DFT results

formula & symmetry & system & functional & remark & result \\
\hline
Bi2InS4I & C2/m & -1.5% biaxial strain in the (001) plane & DFT (r2SCAN) & - & electron effective mass 0.37 m0 \\
Nb3Cr & Immm & - & optB88-vdW & doubtful: it includes the strain energy of another functional's geometry & formation energy per atom 0.1 eV atom⁻¹ \\
SrZnS$_{2}$O$_{8}$ & P$\bar{3}$ & - & DFT (LDA) & - & theoretical lowest direct bandgap 5.433 eV \\
VMnCoCu & Pmmm & - & DFT-PBEsol & doubtful & bulk modulus B$_{0}$ 206 GPa \\
ordered Mo$_{0.5}$W$_{0.5}$B$_{2}$ & R$\bar{3}$m & R$\bar{3}$m ordered phase, 0% dissimilar pairs & LAK & - & density of states N(E) averaged over approximately E$_{F}$ ± 0.4 eV 0.273 states/eV per atom \\
Tl$_{4}$HClBr$_{2}$ & P2/m & - & PET-OMAD-S (machine-learned potential) & - & formation energy per atom -0.5 eV atom⁻¹ \\
Na$_{2}$FeRuS$_{6}$ & R$\bar{3}$ & - & TM & - & total magnetic moment per atom 0.3 μB per atom \\
fluorite TiO$_{2}$ & - & - & MS1 & - & E − E(Pbcn) 248.0 meV per atom \\
AgSbF$_{4}$ & P4/mmm & - & DFT-PBEsol & without LO-TO splitting & ω$_{max}$(Γ) 365 cm⁻¹ \\
YIn$_{3}$C$_{3}$ & P6$_{3}$/mmc & - & PET-OMat-S (machine-learned potential) & - & arithmetic mean of the Voigt and Reuss shear moduli 68.48 GPa; isotropic Young's modulus in the Voigt–Reuss–Hill (VRH) scheme 168.9 GPa; elastic stiffness c11 227.4 GPa; elastic stiffness c12 78.00 GPa; elastic stiffness c13 50.62 GPa; elastic stiffness c33 159.3 GPa \\
Ca2IrAlO6 & C2/m & - & r2SCAN+rVV10 & - & density of states N(E) averaged over approximately E$_{F}$ ± 0.2 eV 0.311 states/eV per atom; spin polarization near E$_{F}$ -92.61 %; maximum local spin moment 1.085 Bohr magnetons \\
InAu$_{2}$Sb & P4/mmm & - & DFT (r2SCAN) & - & formation energy per atom -0.1 eV atom⁻¹ \\